r2SCAN+rVV10 gives a top Hf atom (originally bonded to 4 O and 3 Cl) carrying 1 SCH3 (the surface has 1 Cl fewer) on HfO2(-111) (monoclinic, chlorinated surface, 9.2 Cl/nm²) (1.31 nm² supercell) (remark: includes the strain of a crowded layer) a Bader charge of the Hf atom of 2.46 e, a total Bader charge of the ligands of -0.53 e, an outward displacement of the Hf atom of 2.49 Å, a length of the Hf atom's shortest bond to the surface of 2.06 Å and a number of the Hf atom's remaining bonds to the surface of 3.